alpha-WB (space group I41/amd) by optPBE-vdW => ΔHf -0.31 eV/atom; vs measured: formation enthalpy -66.1 kJ/mol, or -0.343 eV/atom (tetragonal, 298 K)
Ru2FeAl (space group Fm-3m) by DFT-HSE06 (remark: not the ground state; doubtful: it includes the strain energy of another functional's geometry) => ΔHf -0.48 eV/atom
Zr2Ti2Au (space group Cmmm) by r²SCAN+SOC => DOS within ~0.2 eV of EF 1.066 states/eV per atom
BiP3Sc4 (space group Pm-3m) by DFT-r2SCAN => compression modulus 89 GPa
DyRbSe2 (space group R-3m) by MACE-MPA-0 (machine-learned potential) => wavenumber of the lowest-lying optical phonon at the Brillouin zone centre (negative if imaginary) 60.11 cm-1
AuCu2Hg (space group I-4m2) by WC => DOS within ~0.2 eV of EF 0.278 states/eV per atom, mean Fermi velocity ⟨vF⟩ 12.25 10⁵ m/s
ordered Mg0.2Hg0.8Se0.4Te0.6 (space group C2/m) by SevenNet-0 (machine-learned potential) => average volume per atom 27.0 Å^3/atom
AgCoCuNi (space group Pmm2) by EAM (force field) => wavenumber of the lowest-lying optical phonon at the Brillouin zone centre (negative if imaginary) 88.44 cm-1
GaI4Na3 (space group I4/mmm), ε_[110] = -3%, uniaxial by DFT-HSE06 => calculated electronic band gap 2.60 eV
CoNi6PdPt6 (space group Cm) by MACE-MPA-0 (machine-learned potential) => average volume per atom 13.6 Å^3/atom
AlLaO6P2 (space group R-3m), pressurized to 15 GPa by DFT-r2SCAN => average volume per atom 10.5 Å^3/atom
CoNi5Pt4 (space group P4/mmm) by DFT-r2SCAN => average volume per atom 12.7 Å^3/atom